Calculated properties

1. α-cristobalite SiO2(101) with 4.9 single silanols per nm², band of the torsion of OH bonded to Hf (one mode per cell) at the reacting site after the step O-HfCl(OH)2* + H2O → O-Hf(OH)3* + HCl (earlier: HfCl4 binds at O-H and loses Cl as HCl, then H2O replaces the grafted group's Cl with OH, releasing HCl (twice)), 1.6 nm² cell: DFT (PBEsol) (remark: such values missed their lab check in r2SCAN+rVV10; the product may have lower forms; less sure, as it couples to atoms that were held) harmonic frequency 439 cm⁻¹
2. a shorted capacitor of polar (Pca21) Hf0.5Zr0.5O2 (001) between Ti-ended TiN(111) electrodes, 8 cation planes thick, ordered alloy, rock-salt TiN strained to fit the film, abrupt single-domain model, polarization counted from cubic fluorite, with Ta in place of the metal of the electrode's first plane at its top interface, at the bottom electrode: LDA on r2SCAN+rVV10 geometries (remark: the same calculation in r2SCAN+rVV10 missed its lab check; includes any change in the interface's bonding) Φ_n(P away from electrode) − Φ_n(P toward electrode) 0.44 eV
3. parallel bilayer heterostructure with the top CdCl2 layer translated over the bottom GaSe layer from AbbA BcA to AbbA CaB stacking, registry given bottom first, anions in caps, strained to a shared lattice constant a: r2SCAN+rVV10 (remark: not checked against measurements) interlayer slip barrier from AbbA CaB stacking 13.33 meV per unit cell, sliding barrier per area (out of AbbA CaB stacking) 1.084 meV/Å², barrier to slide out of AbbA BcA stacking 12.39 meV per unit cell
4. bromine-modified α-Al2O3(1-102) (6.6 O/nm² of the bare surface replaced, each by 2 Br), 1.22 nm² supercell: r2SCAN+rVV10 (remark: a rebuilt layer, which a real surface needn't reach; from a provisional projection) average ICOHP of the Br-Al bonds for added Br coordinated to 1 Al -6.94 eV, mean ICOBI per Br–Al bond, added Br with 1 Al neighbors 0.94
5. AlH(N(CH3)2) surface species on Al/Ru-terminated RuAl(110): rev-vdW-DF2 (remark: this method missed its lab check) formation energy w.r.t. Al(s) + CH4(g) + NH3(g) + H2(g) -0.74 eV
6. gaseous CHBr, name: bromomethylene: binary-encounter-Bethe (BEB) theory on Hartree-Fock orbitals with an ωB97M-V threshold (remark: this method missed its lab check; a ground state's spin is unsure) peak electron-impact TICS 6.32 Å²
7. bare Cu(111) surface, Al atom (bonded to O and 2 C, and to 2 Cu of the surface) of intact adsorbed AlMe2(OiPr), areal coverage of 0.67 per square nanometer: PBEsol ΔSCF on r2SCAN+rVV10 geometries (remark: its lab check passed, but had no case like this; its calibration, in a metal, may not carry over) Al 2p3/2 binding energy (referenced to the Fermi level, calibrated to one measured line) 72.28 eV
8. initially bare rutile SnO2(110), after replacing 0.8 O per nm² by S, 1.29 nm² cell: HSE06//r2SCAN+rVV10 (remark: sensitive to the slab's thickness) surface-modification-induced change in vacuum level relative to the electrostatic potential at the slab center 0.01 eV
9. reaction CuCl* → Cu* + Cl* on Al-terminated θ-CuAl2(001) precovered with 6.2 C2H5 per nm², supercell area of 1.46 nm²: optB88-vdW//rev-vdW-DF2 (remark: the same calculation in rev-vdW-DF2 missed its lab check on clean surfaces' barriers; the surface itself rearranges; the layer rearranges into a lower form than its reference; an adsorbed atom has sunk below the surface; the layer has a lower arrangement that the search missed) reverse reaction barrier with respect to separately adsorbed products 1.31 eV
10. bare GaN(10-10) surface with no adsorbates, band of the antisymmetric deformation of CH3 bonded to N (the higher in wavenumber of 2 such; 2 modes per cell) at the reacting site after the step SiMe3(NMe2) → SiMe3* + NMe2*, 1.0 nm² surface cell: rev-vdW-DF2 (remark: the product may have lower forms) ω_harm (intensity-weighted mean) 1450 cm⁻¹
11. amorphous sp²-bonded BN, reaction B-N + HCl → B-Cl + H-N of one molecule with one B-N bond, at one 1.47 Å bond picked as typical, with the attacked B bonded to 3 N, and the leaving N to 3 B at angles of 110° and 122° to the bond: rev-vdW-DF2 on r2SCAN+rVV10 geometries (remark: the same calculation in r2SCAN+rVV10 missed its lab check on reaction energies; the glass is a bond-switching model; the molecule splits at another bond first) reaction energy relative to the gas-phase molecule and the pristine glass (negative = exothermic) -0.19 eV
12. Cl-terminated (-111) surface of monoclinic HfO2 with 9.2 Cl atoms per nm², reaction Hf(CH3COO)2* + 2 Cl* → Hf vacancy + HfCl2(CH3COO)2(g) at a top Hf atom (originally bonded to 4 O and 3 Cl), 1.31 nm² supercell: r2SCAN+rVV10 (remark: not checked against measurements; includes the strain of a crowded layer; may include a rearrangement of the surface) ΔE_des of the etch product 2.90 eV
13. amorphous SiO2 with one OH group to six Si (modelled as Si36O75H6), reaction Si-OH + CH3OH → Si-OCH3 + H2O of one molecule with one Si-OH bond, lowest found in a search over such bonds: PBE0-D3(BJ) on r2SCAN+rVV10 geometries (remark: the same calculation in r2SCAN+rVV10 missed its lab check on reaction energies; the glass is a bond-switching model) reaction energy (relative to the gas-phase molecule and pristine glass, by-product in the gas phase, negative if exothermic) -0.17 eV
14. elementary step MoCl2* + * → MoCl* + Cl* on Mo5Si3(110) with Si termination: harmonic transition-state theory on RPBE//rev-vdW-DF2 (remark: the barrier may be too low, as DFT didn't follow the whole path) log10 k_f(200 °C) in s⁻¹ 4.2, log10 k_f(300 °C) in s⁻¹ 5.9, log10 k_f(400 °C) in s⁻¹ 7.0, 300 °C reverse rate constant per site at unit coverages, log10(k/s⁻¹) 3.9
15. hexagonal lanthanum sesquioxide, Co_La center, charge -2, spin 1, about C1 symmetry, nucleus: La with 7 O at 2.33 to 2.99 Å, 3.43 Å from the atom with the most spin, mean of 2 alike: r2SCAN on HSE06 geometries Voronoi atomic spin population ρ -0.004 electrons
16. monoclinic ZrO2 (P21/c), La on Zr's site next to La on Zr's site, charge -1, spin 1/2, about C1 symmetry, nucleus: Zr with 7 O at 2.07 to 2.20 Å, 2.18 Å from the atom with the most spin: HSE06 hybrid DFT (remark: this charge is never the stable one; the isotropic part lacks core polarization) ⁹¹Zr dipolar hyperfine term T (A∥ = a_iso + 2T) -0.60 MHz